Relaxed structures from a DFT study of Re on In's site in InAl3As4 (P-43m)

They can include metastable forms and reference structures, such as a clean host or a free molecule. Learned potentials proposed many of the starting structures, and made any amorphous part.

A periodic cell (Al18As24In5Re, charge +3, net moment 1 μB), relaxed in HSE06:
48
Lattice="-5.7807 -5.7807 5.7807 -5.7807 5.7807 5.7807 -5.7807 0 -11.5614" pbc="T T T"
As -10.019 -1.492 -7.32
As -7.295 1.532 -7.262
Al -8.632 -2.883 -5.866
Re -11.557 -5.75 -5.78
In -5.794 -0.014 -5.75
Al -8.651 2.896 -5.71
As -10.192 -4.379 -4.383
As -12.904 4.42 -4.393
As -7.306 -1.553 -4.276
As -10.039 1.48 -4.29
Al -11.622 -2.869 -2.88
Al -2.911 -0.054 -2.904
Al -8.657 -0.03 -2.891
Al -14.415 0.088 -2.915
Al -11.459 2.892 -2.902
Al -5.779 2.861 -2.89
As -7.293 -4.287 -1.543
As -10.031 -1.561 -1.54
As -4.309 -1.493 -1.507
As -13.013 1.532 -1.545
As -7.291 1.494 -1.515
As -10.05 4.311 -1.5
Al -8.664 -2.933 -0.007
In -11.505 -0.01 -0.043
In -5.818 -0.008 0.015
Al -8.664 2.877 -0.01
As -10.04 -4.285 1.523
As -7.292 -1.555 1.519
As -13.016 -1.49 1.481
As -10.038 1.494 1.493
As -4.317 1.534 1.523
As -7.28 4.314 1.473
Al -5.707 -2.871 2.858
Al -14.415 -0.057 2.88
Al -8.675 -0.03 2.869
Al -2.908 0.091 2.892
Al -11.556 2.859 2.869
Al -5.871 2.896 2.875
As -10.022 -1.554 4.259
As -7.286 1.479 4.266
As -7.135 -4.382 4.37
In -11.53 -0.01 5.728
Al -8.681 2.887 5.685
Al -8.691 -2.883 5.846
In -5.767 -0.001 5.763
As -10.032 1.527 7.249
As -7.301 -1.481 7.293
As -10.22 -1.352 10.156

A periodic cell (Al18As24In5Re, net moment 2 μB), relaxed in HSE06:
48
Lattice="-5.7807 -5.7807 5.7807 -5.7807 5.7807 5.7807 -5.7807 0 -11.5614" pbc="T T T"
As -7.3 1.505 -7.288
Al -8.689 -2.935 -5.822
In -5.788 -0.009 -5.784
Al -8.678 2.915 -5.791
As -10.151 -4.407 -4.423
As -7.321 -1.529 -4.307
As -10.062 1.514 -4.294
Al -11.58 -2.952 -2.95
Al -5.811 -2.903 -2.914
Al -8.685 -0.008 -2.91
Al -2.896 -0.029 -2.858
Al -11.566 2.944 -2.95
Al -5.774 2.877 -2.887
As -10.067 -1.549 -1.552
As -13.044 1.524 -1.557
As -7.321 -4.292 -1.537
As -4.318 -1.522 -1.508
As -7.296 1.49 -1.508
As -10.057 4.277 -1.52
As -15.86 -1.381 -1.446
Al -8.681 -2.902 -0.008
In -11.556 -0.011 -0.049
In -5.801 -0.013 0.027
Al -8.68 2.885 -0.007
As -1.495 -1.367 1.427
As -10.043 -4.292 1.517
As -13.042 -1.518 1.489
As -7.292 -1.549 1.534
As -10.066 1.49 1.492
As -4.321 1.523 1.54
As -7.303 4.282 1.502
Al -14.468 -0.03 2.839
Al -5.787 -2.954 2.935
Al -8.677 -0.008 2.892
Al -2.924 0.016 2.897
Al -5.801 2.941 2.93
As -10.043 -1.529 4.286
As -4.286 -1.518 4.267
As -7.304 1.516 4.28
As -7.224 -4.403 4.412
Al -8.679 -2.928 5.808
In -11.571 -0.006 5.762
In -5.789 -0.005 5.769
Al -8.681 2.92 5.781
Re -5.788 5.723 5.764
As -7.294 -1.511 7.277
As -10.062 1.507 7.274
Al -8.659 0.017 8.648

A periodic cell (Al18As24In5Re), relaxed in HSE06 with forces of up to 0.14 eV/Å left:
48
Lattice="-5.7807 -5.7807 5.7807 -5.7807 5.7807 5.7807 -5.7807 0 -11.5614" pbc="T T T"
As -7.308 1.524 -7.281
Al -8.703 -2.918 -5.813
In -5.797 -0.008 -5.792
Al -8.708 2.914 -5.778
As -10.179 -4.391 -4.401
As -7.307 -1.532 -4.303
As -10.059 1.485 -4.283
Al -11.58 -2.918 -2.924
Al -8.673 -0.021 -2.902
Al -2.878 -0.017 -2.867
Al -11.555 2.91 -2.934
Al -5.783 2.873 -2.896
As -7.309 -4.303 -1.529
As -10.061 -1.537 -1.529
As -4.3 -1.515 -1.512
As -13.063 1.52 -1.54
As -7.292 1.486 -1.505
As -10.064 4.273 -1.515
Al -8.681 -2.918 -0.008
In -11.567 -0.011 -0.038
In -5.79 -0.01 0.017
Al -8.681 2.882 -0.008
As -1.414 -1.399 1.395
As -10.054 -4.303 1.511
As -13.06 -1.511 1.494
As -7.298 -1.534 1.508
As -10.071 1.487 1.489
As -4.299 1.521 1.526
As -7.298 4.275 1.495
Al -14.483 -0.018 2.849
Al -5.784 -2.919 2.904
Al -8.689 -0.021 2.883
Al -2.881 0.011 2.871
Al -11.582 2.873 2.877
Al -5.81 2.913 2.917
As -10.054 -1.535 4.281
As -4.279 -1.504 4.253
As -7.304 1.485 4.267
As -7.186 -4.39 4.386
As -4.39 4.384 4.372
Al -8.66 -2.917 5.796
In -11.563 -0.01 5.769
In -5.79 -0.003 5.771
Al -8.654 2.911 5.763
Re -5.793 5.764 5.773
As -7.304 -1.5 7.291
As -10.057 1.523 7.263
Al -8.703 0.014 8.674

A periodic cell (Al18As24In5Re, charge -2, net moment 2 μB), relaxed in HSE06:
48
Lattice="-5.7807 -5.7807 5.7807 -5.7807 5.7807 5.7807 -5.7807 0 -11.5614" pbc="T T T"
As -7.208 -1.343 -10.131
As -7.326 1.527 -7.288
Al -8.724 -2.973 -5.768
In -5.807 0.009 -5.807
Al -8.714 2.97 -5.817
As -10.132 -4.438 -4.352
As -7.315 -1.516 -4.301
As -10.062 1.537 -4.293
Al -11.545 -2.97 -2.947
Al -5.798 -2.877 -2.89
Al -14.451 -0.023 -2.888
Al -8.685 0.014 -2.914
Al -2.876 0.019 -2.885
Al -11.593 2.96 -2.939
As -7.28 -4.274 -1.488
As -10.064 -1.519 -1.537
As -4.279 -1.5 -1.519
As -13.056 1.519 -1.537
As -7.28 1.505 -1.512
As -10.051 4.277 -1.506
Al -8.669 -2.869 0.001
In -11.568 -0.001 -0.026
In -5.767 0.002 0.017
Al -8.671 2.896 -0.001
As -10.063 -4.276 1.485
As -13.06 -1.498 1.513
As -7.27 -1.516 1.531
As -10.062 1.505 1.507
As -4.283 1.52 1.533
As -7.288 4.28 1.498
Al -5.793 -2.974 2.94
Al -11.545 -2.878 2.883
Al -14.464 0.02 2.879
Al -8.655 0.014 2.906
Al -2.888 -0.025 2.88
Al -5.75 2.962 2.934
As -7.209 -4.439 4.347
As -10.024 -1.518 4.291
As -4.278 -1.537 4.277
As -7.278 1.536 4.288
Al -8.615 -2.972 5.762
In -11.531 0.007 5.795
In -5.777 -0.016 5.775
Al -8.626 2.969 5.814
As -7.278 -1.532 7.275
As -10.014 1.525 7.279
As -10.13 -1.342 10.124
Re -11.559 0 11.558

A periodic cell (Al18As24In5Re, charge -1, net moment 3 μB), relaxed in HSE06:
48
Lattice="-5.7807 -5.7807 5.7807 -5.7807 5.7807 5.7807 -5.7807 0 -11.5614" pbc="T T T"
As -7.333 1.515 -7.285
Al -8.719 -2.976 -5.778
In -5.819 -0.006 -5.804
Al -8.717 2.956 -5.812
As -10.107 -4.44 -4.32
As -7.327 -1.531 -4.305
As -10.073 1.528 -4.298
Al -11.561 -2.973 -2.937
Al -5.806 -2.893 -2.903
Al -8.695 0.001 -2.919
Al -2.914 -0.014 -2.916
Al -5.779 2.888 -2.897
Al -11.592 2.95 -2.939
As -7.286 -4.282 -1.497
As -10.072 -1.533 -1.543
As -4.299 -1.511 -1.522
As -13.058 1.512 -1.543
As -7.295 1.491 -1.517
As -10.065 4.267 -1.506
Al -8.682 -2.887 -0.007
In -11.568 -0.011 -0.032
In -5.791 -0.011 0.013
Re -0.008 -0.002 -0.009
Al -8.681 2.881 -0.008
As -10.079 -4.283 1.481
As -13.064 -1.509 1.502
As -7.288 -1.532 1.527
As -1.47 -1.353 1.453
As -10.068 1.493 1.5
As -4.306 1.512 1.526
As -7.296 4.271 1.487
Al -5.802 -2.978 2.92
Al -14.449 -0.013 2.898
Al -8.668 0.001 2.9
Al -2.925 -0.013 2.899
Al -5.775 2.949 2.92
As -7.258 -4.442 4.308
As -10.034 -1.533 4.284
As -4.296 -1.549 4.278
As -7.292 1.528 4.282
Al -8.644 -2.976 5.763
In -11.541 -0.007 5.78
In -5.789 -0.015 5.77
Al -8.647 2.957 5.796
As -7.284 -1.544 7.264
As -10.03 1.513 7.267
Al -8.657 -0.013 8.645
As -10.112 -1.357 10.089

A periodic cell (Al18As24In5Re, charge -1, net moment 5 μB), relaxed in HSE06:
48
Lattice="-5.7807 -5.7807 5.7807 -5.7807 5.7807 5.7807 -5.7807 0 -11.5614" pbc="T T T"
As -7.296 1.496 -7.296
Al -8.713 -2.923 -5.779
In -5.79 -0.009 -5.803
Al -8.709 2.895 -5.814
As -10.105 -4.32 -4.315
As -7.298 -1.513 -4.3
As -10.064 1.494 -4.286
Al -11.568 -2.92 -2.929
Al -5.796 -2.887 -2.894
Al -8.682 -0.012 -2.9
Al -2.881 0.009 -2.88
Al -11.594 2.891 -2.925
As -7.297 -4.284 -1.509
As -10.08 -1.516 -1.516
As -4.272 -1.52 -1.51
As -13.077 1.497 -1.506
As -7.295 1.502 -1.515
As -10.07 4.261 -1.528
Al -8.682 -2.887 -0.007
In -11.577 -0.011 -0.007
In -5.783 -0.01 -0.015
Re -0.009 -0.002 -0.009
Al -8.681 2.894 -0.008
As -10.068 -4.284 1.493
As -13.09 -1.517 1.491
As -7.281 -1.513 1.497
As -10.069 1.502 1.497
As -4.287 1.497 1.49
As -7.291 4.264 1.509
Al -11.569 -2.887 2.876
Al -5.796 -2.921 2.911
Al -14.481 0.009 2.863
Al -8.681 -0.012 2.882
Al -2.881 -0.021 2.857
Al -5.772 2.89 2.907
As -7.258 -4.32 4.299
As -10.062 -1.516 4.281
As -4.278 -1.51 4.262
As -7.3 1.493 4.27
As -4.329 4.304 4.304
Al -8.649 -2.923 5.764
In -11.57 -0.01 5.78
In -5.789 -0.016 5.77
Al -8.655 2.895 5.798
As -7.253 4.306 7.239
As -7.303 -1.504 7.281
As -10.068 1.495 7.279
Al -8.702 -0.02 8.688

A periodic cell (Al18As24In5Re, charge +1, net moment 3 μB), relaxed in HSE06:
48
Lattice="-5.7807 -5.7807 5.7807 -5.7807 5.7807 5.7807 -5.7807 0 -11.5614" pbc="T T T"
As -7.286 1.518 -7.28
Al -8.653 -2.908 -5.846
In -5.774 -0.006 -5.777
Al -8.648 2.917 -5.765
As -10.123 -4.397 -4.426
As -13.051 -1.5 -4.289
As -7.303 -1.532 -4.304
As -10.042 1.519 -4.297
Al -11.581 -2.935 -2.941
Al -14.398 0.05 -2.937
Al -8.665 -0.007 -2.912
Al -2.894 -0.037 -2.874
Al -5.762 2.878 -2.886
Al -11.518 2.954 -2.95
As -10.042 -1.556 -1.561
As -13.015 1.543 -1.568
As -7.3 -4.285 -1.542
As -4.312 -1.504 -1.508
As -15.819 -1.359 -1.455
As -7.282 1.492 -1.51
As -10.04 4.289 -1.514
In -11.525 -0.004 -0.06
Al -8.664 -2.91 -0.009
In -5.799 -0.006 0.034
Al -8.662 2.885 -0.009
As -1.505 -1.348 1.433
As -10.031 -4.286 1.52
As -7.283 -1.555 1.539
As -13.013 -1.502 1.484
As -10.045 1.492 1.489
As -4.316 1.542 1.546
As -7.285 4.295 1.492
Al -5.752 -2.939 2.921
Al -14.434 -0.04 2.851
Al -8.662 -0.006 2.889
Al -2.93 0.051 2.916
Al -11.568 2.876 2.863
Al -5.812 2.952 2.926
As -10.025 -1.53 4.28
As -4.275 -1.507 4.266
As -7.286 1.519 4.277
As -7.217 -4.394 4.415
Al -8.676 2.921 5.747
Al -8.679 -2.902 5.828
In -11.55 -0.002 5.752
In -5.771 0.01 5.768
Re -5.771 5.715 5.766
As -10.04 1.519 7.263

A periodic cell (Al18As24In5Re, charge +1, net moment 1 μB), relaxed in HSE06 with forces of up to 0.17 eV/Å left:
48
Lattice="-5.7807 -5.7807 5.7807 -5.7807 5.7807 5.7807 -5.7807 0 -11.5614" pbc="T T T"
Al -8.647 0.046 -8.684
As -7.288 1.531 -7.268
Al -8.665 -2.895 -5.836
In -5.775 -0.002 -5.777
Al -8.677 2.915 -5.752
As -10.16 -4.372 -4.407
As -13.073 -1.486 -4.265
As -7.292 -1.527 -4.304
As -10.036 1.487 -4.282
Al -11.585 -2.897 -2.905
Al -8.649 -0.017 -2.898
Al -2.875 -0.031 -2.877
Al -11.503 2.91 -2.923
Al -5.765 2.877 -2.889
As -7.297 -4.291 -1.541
As -10.038 -1.536 -1.535
As -4.296 -1.504 -1.511
As -13.038 1.531 -1.549
As -7.276 1.493 -1.504
As -10.046 4.286 -1.508
As -15.942 -1.395 -1.398
Al -8.664 -2.917 -0.01
In -11.536 -0.004 -0.047
In -5.786 -0.004 0.022
Al -8.663 2.883 -0.01
As -10.032 -4.291 1.519
As -13.029 -1.5 1.489
As -7.286 -1.534 1.51
As -10.051 1.494 1.485
As -4.291 1.533 1.53
As -7.281 4.29 1.485
Al -5.745 -2.899 2.881
Al -14.452 -0.032 2.856
Al -8.678 -0.018 2.875
Al -11.565 2.877 2.867
Al -5.827 2.914 2.903
As -4.255 -1.493 4.243
As -10.034 -1.53 4.278
As -7.291 1.486 4.262
As -7.17 -4.373 4.388
In -11.55 -0.005 5.75
Al -8.65 2.911 5.733
Al -8.661 -2.895 5.814
In -5.772 0.01 5.768
Re -5.778 5.778 5.776
As -10.043 1.528 7.248
As -7.174 4.381 7.165
Al -8.683 0.047 8.664

A periodic cell (Al18As24In5Re, charge +2, net moment 2 μB), relaxed in DD-RSH-CAM:
48
Lattice="-5.7807 -5.7807 5.7807 -5.7807 5.7807 5.7807 -5.7807 0 -11.5614" pbc="T T T"
Al -8.666 0.079 -8.666
As -7.305 1.54 -7.248
Re -11.565 -5.761 -5.775
Al -8.662 -2.882 -5.85
In -5.791 -0.003 -5.75
Al -8.678 2.915 -5.711
As -10.165 -4.37 -4.385
As -7.314 -1.543 -4.283
As -10.046 1.486 -4.273
Al -11.623 -2.884 -2.887
Al -2.894 -0.052 -2.889
Al -8.662 -0.022 -2.888
Al -11.486 2.914 -2.906
Al -5.774 2.868 -2.877
As -7.307 -4.286 -1.542
As -10.042 -1.557 -1.538
As -4.31 -1.499 -1.51
As -13.038 1.544 -1.546
As -7.289 1.49 -1.502
As -10.054 4.293 -1.486
Al -8.668 -2.925 -0.003
In -11.533 -0.006 -0.045
In -5.8 -0.005 0.032
Al -8.668 2.878 -0.003
As -1.402 -1.385 1.393
As -10.034 -4.286 1.533
As -7.293 -1.552 1.528
As -13.025 -1.496 1.5
As -10.049 1.49 1.496
As -4.304 1.544 1.541
As -7.284 4.297 1.478
Al -5.721 -2.885 2.88
Al -14.444 -0.054 2.88
Al -8.677 -0.023 2.88
Al -11.567 2.867 2.868
Al -5.855 2.916 2.899
As -4.249 -1.48 4.243
As -10.023 -1.547 4.275
As -7.293 1.486 4.266
As -7.175 -4.373 4.383
In -11.543 -0.004 5.739
Al -8.663 2.91 5.707
Al -8.675 -2.883 5.845
In -5.777 0.007 5.775
As -10.037 1.537 7.247
As -7.309 -1.473 7.309
Al -8.673 0.078 8.661
As -10.169 -1.377 10.171

A periodic cell (Al18As24In5Re, charge -1, net moment 1 μB), relaxed in DD-RSH-CAM:
48
Lattice="-5.7807 -5.7807 5.7807 -5.7807 5.7807 5.7807 -5.7807 0 -11.5614" pbc="T T T"
As -7.307 1.516 -7.292
Al -8.726 -2.951 -5.793
In -5.796 -0.007 -5.796
Al -8.7 2.928 -5.809
As -10.194 -4.431 -4.437
As -7.325 -1.527 -4.306
As -10.068 1.52 -4.292
Al -11.565 -2.961 -2.966
Al -5.811 -2.894 -2.905
Al -8.69 -0.003 -2.911
Al -11.589 2.941 -2.943
Al -2.867 0.009 -2.846
As -7.318 -4.293 -1.529
As -10.072 -1.544 -1.548
As -4.297 -1.519 -1.519
As -15.877 -1.374 -1.457
As -13.063 1.524 -1.543
As -7.292 1.494 -1.512
As -10.056 4.274 -1.524
Al -8.681 -2.894 -0.007
In -11.572 -0.012 -0.041
In -5.784 -0.012 0.019
Al -8.681 2.89 -0.008
As -1.483 -1.369 1.437
As -10.048 -4.294 1.51
As -13.064 -1.514 1.499
As -7.285 -1.54 1.529
As -10.07 1.494 1.496
As -4.301 1.523 1.528
As -7.307 4.278 1.505
Al -14.497 0.007 2.828
Al -5.8 -2.962 2.948
Al -11.555 -2.894 2.886
Al -8.673 -0.005 2.893
Al -2.909 0.001 2.888
Al -5.778 2.941 2.925
As -10.038 -1.529 4.286
As -4.286 -1.52 4.267
As -7.298 1.521 4.276
As -7.174 -4.43 4.422
Al -8.638 -2.949 5.777
In -11.565 -0.006 5.773
In -5.79 -0.012 5.769
Al -8.663 2.929 5.796
Re -5.789 5.679 5.769
As -7.294 -1.515 7.276
As -10.057 1.516 7.275
Al -8.672 0.003 8.656

A periodic cell (Al18As24In5Re, charge -2), relaxed in DD-RSH-CAM:
48
Lattice="-5.7807 -5.7807 5.7807 -5.7807 5.7807 5.7807 -5.7807 0 -11.5614" pbc="T T T"
As -7.387 1.481 -7.299
In -5.829 0.004 -5.796
Al -8.811 2.943 -5.826
Al -8.75 -2.958 -5.626
As -10.257 -4.486 -4.494
As -10.139 1.495 -4.27
As -7.311 -1.504 -4.242
As -4.28 1.445 -4.223
Al -11.605 -3.035 -3.009
Al -11.759 2.934 -2.986
Al -8.757 -0.026 -2.885
Al -5.821 2.85 -2.876
Al -5.826 -2.914 -2.845
Al -2.817 -0.023 -2.788
As -7.366 -4.346 -1.518
As -10.151 -1.59 -1.544
As -4.281 -1.561 -1.451
As -13.217 1.496 -1.525
As -7.344 1.464 -1.482
As -10.148 4.228 -1.54
In -11.69 -0.05 -0.05
Al -8.738 -2.927 -0.002
In -5.781 -0.007 0.038
Al -8.76 2.864 0
As -1.331 -1.31 1.284
As -13.128 -1.569 1.508
As -7.363 -1.503 1.492
As -10.155 1.448 1.497
As -7.346 4.213 1.52
As -4.293 1.488 1.584
Al -2.85 -0.164 2.821
Al -14.582 -0.022 2.782
Al -5.992 -2.964 2.936
Al -8.737 -0.02 2.923
Al -5.79 2.946 2.986
As -10.073 -1.583 4.321
As -4.305 -1.633 4.26
As -7.35 1.494 4.311
As -7.112 -4.49 4.46
As -4.552 4.461 4.505
Al -8.606 -3.027 5.779
In -5.81 -0.073 5.756
In -11.6 -0.043 5.828
Al -8.628 2.924 5.945
As -7.332 -1.545 7.283
As -10.119 1.489 7.383
Al -8.797 -0.208 8.734
Re -10.212 1.36 10.166

A periodic cell (Al18As24In5Re, charge +4), relaxed in DD-RSH-CAM:
48
Lattice="-5.7807 -5.7807 5.7807 -5.7807 5.7807 5.7807 -5.7807 0 -11.5614" pbc="T T T"
As -7.12 -1.332 -10.207
Al -8.709 0.12 -8.626
As -7.297 1.536 -7.236
Al -8.62 -2.861 -5.859
Re -11.559 -5.743 -5.779
In -5.795 -0.01 -5.73
Al -8.643 2.883 -5.674
As -10.194 -4.381 -4.407
As -7.302 -1.548 -4.264
As -10.051 1.476 -4.278
Al -11.64 -2.859 -2.851
Al -2.936 -0.065 -2.916
Al -8.654 -0.031 -2.881
Al -11.44 2.871 -2.858
Al -5.793 2.862 -2.881
As -7.293 -4.275 -1.543
As -10.018 -1.565 -1.535
As -4.311 -1.484 -1.491
As -13.027 1.533 -1.532
As -7.301 1.493 -1.503
As -10.055 4.32 -1.486
Al -8.672 -2.949 0
In -11.495 -0.014 -0.045
In -5.839 -0.02 0.03
Al -8.666 2.874 -0.001
As -10.05 -4.277 1.538
As -7.32 -1.562 1.529
As -13.018 -1.476 1.485
As -10.037 1.494 1.496
As -4.323 1.532 1.526
As -7.282 4.327 1.474
Al -5.703 -2.861 2.843
Al -5.899 2.877 2.848
Al -14.404 -0.064 2.904
Al -8.687 -0.031 2.875
Al -11.553 2.86 2.87
As -4.246 -1.499 4.247
As -10.037 -1.552 4.256
As -7.286 1.477 4.269
As -7.153 -4.389 4.419
In -11.538 -0.008 5.716
Al -8.692 2.874 5.672
In -5.772 0 5.769
Al -8.722 -2.857 5.859
As -10.046 1.531 7.238
As -7.306 -1.484 7.303
Al -8.627 0.117 8.616
As -10.23 -1.332 10.206

A periodic cell (Al18As24In5Re, charge -4), relaxed in DD-RSH-CAM:
48
Lattice="-5.7807 -5.7807 5.7807 -5.7807 5.7807 5.7807 -5.7807 0 -11.5614" pbc="T T T"
As -7.311 1.526 -7.38
As -9.94 -1.524 -7.31
In -5.798 0.048 -5.858
Al -8.702 2.952 -5.871
Al -8.659 -2.915 -5.732
As -10.109 -4.455 -4.484
As -7.247 -1.467 -4.274
As -10.062 1.533 -4.331
Al -11.494 -2.995 -3.033
Al -11.617 2.996 -3.027
Al -5.802 -2.88 -2.857
Al -14.424 -0.081 -2.882
Al -8.679 0.039 -2.923
Al -2.981 -0.025 -2.86
As -10.067 -1.516 -1.578
As -13.055 1.558 -1.574
As -10.053 4.28 -1.55
As -7.335 -4.244 -1.475
As -7.284 1.55 -1.526
As -4.333 -1.514 -1.448
As -15.926 -1.295 -1.354
In -11.563 0.03 -0.074
Al -8.649 -2.759 0.042
Al -8.672 2.931 -0.002
In -5.893 -0.014 0.077
As -1.277 -1.238 1.232
As -10.073 -4.253 1.45
As -13.05 -1.487 1.471
As -10.078 1.534 1.494
As -7.295 4.303 1.537
As -7.226 -1.589 1.632
As -4.337 1.519 1.556
Al -2.819 -0.061 2.751
Al -14.474 0.048 2.832
Al -8.645 -0.01 2.829
Al -11.536 -2.85 2.871
Al -5.748 2.972 3.007
Al -5.177 -3.76 3.759
As -7.544 -4.197 4.174
As -10.086 -1.434 4.298
As -7.315 1.527 4.282
Re -5.839 -5.448 5.464
In -5.751 -0.045 5.701
Al -8.736 -2.921 5.806
In -11.557 0.089 5.843
Al -8.593 2.993 5.859
As -7.248 -1.55 7.238
As -9.947 1.516 7.317

A periodic cell (Al18As24In5Re, charge -3, net moment 1 μB), relaxed in DD-RSH-CAM:
48
Lattice="-5.7807 -5.7807 5.7807 -5.7807 5.7807 5.7807 -5.7807 0 -11.5614" pbc="T T T"
As -7.309 1.54 -7.364
As -9.963 -1.533 -7.316
Al -8.705 2.955 -5.857
In -5.796 0.057 -5.841
Al -8.626 -2.873 -5.748
As -10.059 -4.395 -4.463
As -7.244 -1.447 -4.266
As -10.073 1.538 -4.338
Al -11.494 -2.976 -3.01
Al -11.604 2.994 -3.011
Al -5.806 -2.878 -2.863
Al -14.392 -0.067 -2.936
Al -8.688 0.05 -2.923
Al -2.988 -0.017 -2.88
As -10.063 -1.508 -1.572
As -13.059 1.562 -1.585
As -7.335 -4.246 -1.482
As -4.339 -1.509 -1.456
As -7.297 1.546 -1.517
As -10.062 4.3 -1.547
As -15.882 -1.311 -1.422
In -11.567 0.037 -0.077
Al -8.645 -2.762 0.043
Al -8.686 2.934 -0.006
In -5.9 -0.019 0.078
As -1.332 -1.271 1.279
As -10.075 -4.241 1.462
As -13.056 -1.48 1.47
As -10.085 1.535 1.49
As -4.337 1.53 1.54
As -7.304 4.3 1.53
As -7.231 -1.592 1.635
Al -14.467 0.044 2.841
Al -8.65 -0.01 2.818
Al -2.844 -0.031 2.785
Al -11.557 -2.854 2.877
Al -5.762 2.96 2.983
Al -5.155 -3.803 3.793
As -7.502 -4.26 4.221
As -10.093 -1.44 4.283
As -7.319 1.529 4.277
Re -5.767 -5.522 5.533
In -5.753 -0.036 5.689
Al -8.739 -2.908 5.776
In -11.568 0.072 5.833
Al -8.621 2.972 5.839
As -7.231 -1.561 7.214
As -9.976 1.509 7.313

A periodic cell (Al18As24In5Re, charge +3, net moment 1 μB), relaxed in DD-RSH-CAM with forces of up to 0.10 eV/Å left:
48
Lattice="-5.7807 -5.7807 5.7807 -5.7807 5.7807 5.7807 -5.7807 0 -11.5614" pbc="T T T"
As -7.31 1.551 -7.266
Al -8.658 -2.881 -5.854
In -5.797 -0.01 -5.768
Al -8.671 2.906 -5.715
As -10.152 -4.359 -4.396
As -7.297 -1.545 -4.288
As -10.039 1.481 -4.276
Al -11.616 -2.889 -2.904
Al -8.661 -0.05 -2.896
Al -2.882 -0.035 -2.891
Al -11.481 2.906 -2.918
Al -5.778 2.863 -2.887
As -7.288 -4.291 -1.544
As -10.033 -1.571 -1.537
As -4.291 -1.495 -1.519
As -7.302 1.489 -1.511
As -13.031 1.553 -1.549
As -10.05 4.307 -1.506
As -15.933 -1.367 -1.405
Al -8.666 -2.95 -0.007
In -11.524 -0.022 -0.048
In -5.799 -0.023 0.022
Al -8.663 2.886 -0.006
As -1.4 -1.372 1.388
As -10.044 -4.29 1.527
As -7.293 -1.568 1.51
As -13.031 -1.488 1.497
As -10.028 1.489 1.495
As -4.3 1.554 1.528
As -7.277 4.312 1.478
Al -5.714 -2.888 2.883
Al -8.667 -0.051 2.875
Al -14.443 -0.035 2.868
Al -2.886 0.062 2.881
Al -11.562 2.861 2.864
Al -5.848 2.914 2.894
As -4.242 -1.48 4.241
As -10.026 -1.552 4.264
As -7.286 1.482 4.253
As -7.178 -4.359 4.378
In -11.523 -0.012 5.741
Al -8.657 2.897 5.695
Re -5.776 -5.763 5.774
Al -8.666 -2.881 5.835
In -5.772 -0.011 5.767
As -10.022 1.549 7.248
As -7.302 -1.473 7.298
Al -8.661 0.064 8.659

A periodic cell (Al18As24In5Re, net moment 2 μB), relaxed in DD-RSH-CAM:
48
Lattice="-5.7807 -5.7807 5.7807 -5.7807 5.7807 5.7807 -5.7807 0 -11.5614" pbc="T T T"
As -7.309 1.521 -7.285
Al -8.716 -2.941 -5.81
In -5.8 -0.014 -5.787
Al -8.68 2.931 -5.786
As -10.194 -4.436 -4.439
As -7.328 -1.541 -4.3
As -10.064 1.524 -4.301
Al -11.576 -2.952 -2.961
Al -8.689 -0.006 -2.914
Al -2.882 0 -2.851
Al -5.781 2.875 -2.891
Al -11.56 2.951 -2.943
As -10.06 -1.558 -1.557
As -13.049 1.541 -1.551
As -7.309 -4.298 -1.531
As -4.312 -1.507 -1.517
As -15.824 -1.367 -1.498
As -7.296 1.483 -1.506
As -10.051 4.284 -1.519
In -11.558 -0.015 -0.056
Al -8.682 -2.915 -0.007
In -5.8 -0.017 0.034
Al -8.68 2.883 -0.007
As -10.056 -4.298 1.514
As -7.3 -1.556 1.539
As -13.049 -1.502 1.498
As -1.533 -1.358 1.476
As -10.067 1.484 1.49
As -4.316 1.538 1.535
As -7.31 4.29 1.5
Al -14.482 -0.001 2.834
Al -5.79 -2.954 2.944
Al -8.674 -0.006 2.896
Al -2.951 0.03 2.922
Al -11.585 2.874 2.873
Al -5.806 2.95 2.922
As -10.035 -1.542 4.28
As -4.299 -1.52 4.279
As -7.299 1.525 4.284
As -7.179 -4.434 4.428
Al -8.65 -2.938 5.795
In -11.559 -0.012 5.766
In -5.79 0 5.77
Al -8.68 2.932 5.771
Re -5.789 5.619 5.767
As -7.281 -1.515 7.264
As -10.054 1.522 7.271
Al -8.63 0.032 8.622

A periodic cell (Al18As24In5Re), relaxed in DD-RSH-CAM:
48
Lattice="-5.7807 -5.7807 5.7807 -5.7807 5.7807 5.7807 -5.7807 0 -11.5614" pbc="T T T"
As -7.307 1.522 -7.28
Al -8.704 -2.917 -5.811
In -5.799 -0.009 -5.783
Al -8.706 2.911 -5.777
As -10.171 -4.391 -4.395
As -7.317 -1.535 -4.292
As -10.061 1.49 -4.283
Al -11.586 -2.921 -2.929
Al -8.681 -0.019 -2.899
Al -2.883 -0.019 -2.871
Al -11.557 2.913 -2.933
Al -5.786 2.873 -2.893
As -7.312 -4.295 -1.532
As -10.064 -1.547 -1.536
As -4.3 -1.517 -1.513
As -13.069 1.525 -1.542
As -7.294 1.484 -1.506
As -10.064 4.273 -1.513
Al -8.681 -2.915 -0.008
In -11.57 -0.012 -0.043
In -5.787 -0.011 0.021
Al -8.681 2.882 -0.008
As -1.425 -1.399 1.398
As -10.052 -4.295 1.514
As -13.06 -1.513 1.494
As -7.296 -1.543 1.516
As -10.068 1.485 1.489
As -4.294 1.525 1.527
As -7.298 4.277 1.493
Al -5.779 -2.922 2.91
Al -14.479 -0.02 2.853
Al -8.681 -0.019 2.881
Al -2.882 0.015 2.873
Al -11.579 2.873 2.874
Al -5.808 2.915 2.915
As -10.044 -1.538 4.27
As -4.272 -1.504 4.252
As -7.302 1.49 4.267
As -7.196 -4.39 4.38
Al -8.659 -2.916 5.794
In -11.559 -0.011 5.76
In -5.79 -0.009 5.77
Al -8.657 2.909 5.762
Re -5.793 5.769 5.773
As -7.31 -1.499 7.292
As -10.058 1.521 7.264
Al -8.7 0.016 8.672
As -10.161 -1.399 10.149
